gas-phase reaction MoCl5 + Si(CH3)(OSiH3)3 → Mo(CH3)Cl4 + SiCl(OSiH3)3, second reactant: a molecular model of a methyl; surface modeled: a low-k organosilicate / CCSD(T)//ωB97X-D3(BJ) (remark: not checked against measurements) / reaction enthalpy at 298 K -14.9 kJ/mol
gas-phase reaction Hf(CH3O)3Cp + Si(O)(OSiH3)2 → Hf(OSi(OSiH3)2(cyclo[CHCHCHCHCH]))(CH3O)3, second reactant: a molecular model of a silanone, which is an Si=O; surface modeled: silica / PW6B95-D3(BJ)//ωB97X-D3(BJ) (remark: not checked against measurements) / reaction enthalpy at 298 K -243.8 kJ/mol
gas-phase reaction Ru(C2H5)Cp(CO)2 + SiH(OSiH3)3 → Ru(Si(OSiH3)3)Cp(CO)2 + C2H6, second reactant: a molecular model of a hydride; surface modeled: silica / r²SCAN-D4//ωB97X-D3(BJ) (remark: not checked against measurements) / reaction enthalpy at 298 K -137.9 kJ/mol
gas-phase reaction MoOF2 → MoF2 + O / optB88-vdW//PBE0-D3(BJ) (remark: not checked against measurements) / reaction enthalpy at 298 K 718.7 kJ/mol
the gas-phase reaction Ru(chd)(CO)2 + Si(NH2)(OSiH3)3 → RuH(NHSi(OSiH3)3)(chd)(CO)2, second reactant: a molecular model of an amino group on oxide; surface modeled: silicon oxynitride; chd: 1,3-cyclohexadiene / PBE0-D3(BJ)//ωB97X-D3(BJ) (remark: not checked against measurements; the pair has a much lower bound form, so the molecule may stay on the site instead; a species has a lower, rearranged form; the path may end in a higher isomer of the product) / reaction enthalpy at 298 K 2.3 kJ/mol
the gas-phase reaction Zn(vinyl)2 → ZnH(vinyl) + C2H2 / ωB97M(2)//PBE0-D3(BJ) (remark: not checked against measurements) / reaction enthalpy at 298 K 159.5 kJ/mol
gas-phase oxidative addition Rh(C2H4)Cp + HCl → RhH(C2H4)CpCl / ωB97M-V//ωB97X-D3(BJ) (remark: this method missed its lab check on transition metals' reaction enthalpies) / reaction enthalpy at 298 K -128.8 kJ/mol / Gibbs energy of reaction at 100 °C and 1 bar -74.5 kJ/mol / Gibbs energy of reaction at 200 °C and 1 bar -59.7 kJ/mol / Gibbs energy of reaction at 300 °C and 1 bar -45.0 kJ/mol / Gibbs energy of reaction at 400 °C and 1 bar -30.3 kJ/mol
addition reaction MoOF4 + SiH4 → MoH(SiH3O)F4 in the gas phase / r²SCAN-D4//ωB97X-D3(BJ) (remark: not checked against measurements) / reaction enthalpy at 298 K 44.5 kJ/mol
gas-phase reaction CHCF → CHC + F / RPBE//PBE0-D3(BJ) (remark: not checked against measurements) / reaction enthalpy at 298 K 542.6 kJ/mol
gas-phase reaction Mo(CO)5 + B(OH)(OSiH3)2 → MoH(OB(OSiH3)2)(CO)5, second reactant: a molecular model of boron's hydroxyl; surface modeled: silica / ωB97M-V//ωB97X-D3(BJ) (remark: not checked against measurements; the product's new H bridges the metal and a ligand's carbon) / reaction enthalpy at 298 K 12.2 kJ/mol / Gibbs energy of reaction at 100 °C and 1 bar 78.4 kJ/mol / Gibbs energy of reaction at 200 °C and 1 bar 97.1 kJ/mol / Gibbs energy of reaction at 300 °C and 1 bar 115.6 kJ/mol / Gibbs energy of reaction at 400 °C and 1 bar 134.1 kJ/mol
the gas-phase ligand exchange WF6 + Al(N(CH3)2)3 → W(N(CH3)2)F5 + Al(N(CH3)2)2F / PBE0-D3(BJ)//ωB97X-D3(BJ) (remark: not checked against measurements) / reaction enthalpy at 298 K -87.4 kJ/mol
the gas-phase reaction WOCl3 → WOCl2 + Cl / RPBE//PBE0-D3(BJ) (remark: a ground state's spin is unsure) / reaction enthalpy at 298 K 347.8 kJ/mol
gas-phase reaction cyclo[C(CH3)(SiH3)CHCHCHCH] → cyclo[CH(CH3)CHCHCHCH] + SiH2 / ωB97M-V//PBE0-D3(BJ) (remark: not checked against measurements) / reaction enthalpy at 298 K 238.4 kJ/mol
gas-phase reaction Al(CH3)2Cl + HCOOH → Al(HCOO)(CH3)Cl + CH4 / ωB97M-V//ωB97X-D3(BJ) / reaction enthalpy at 298 K -202.4 kJ/mol / Gibbs energy of reaction at 100 °C and 1 bar -185.1 kJ/mol / Gibbs energy of reaction at 200 °C and 1 bar -180.8 kJ/mol / Gibbs energy of reaction at 300 °C and 1 bar -176.6 kJ/mol / Gibbs energy of reaction at 400 °C and 1 bar -172.4 kJ/mol
gas-phase formation of Mo(C2H5)F5 and Zn(C2H5)F from MoF6 and Zn(C2H5)2 via ligand exchange / ωB97M-V//ωB97X-D3(BJ) (remark: not checked against measurements) / reaction enthalpy at 298 K -17.0 kJ/mol / Gibbs energy of reaction at 100 °C and 1 bar -21.9 kJ/mol / Gibbs energy of reaction at 200 °C and 1 bar -23.6 kJ/mol / Gibbs energy of reaction at 300 °C and 1 bar -25.3 kJ/mol / Gibbs energy of reaction at 400 °C and 1 bar -27.1 kJ/mol
gas-phase reaction MoCl5 + Si(NH2)(OSiH3)3 → Mo(NH2)Cl4 + SiCl(OSiH3)3, second reactant: a molecular model of an amino group on oxide; surface modeled: silicon oxynitride / r²SCAN-D4//ωB97X-D3(BJ) (remark: not checked against measurements) / reaction enthalpy at 298 K -51.0 kJ/mol